We ran PBE+SOC on a (001) slab of rock-salt PbTe (t_film = 16.4 Å) (remark: doubtful: it includes the strain energy of another functional's geometry) and found that its surface formation energy is 0.2 J m-2.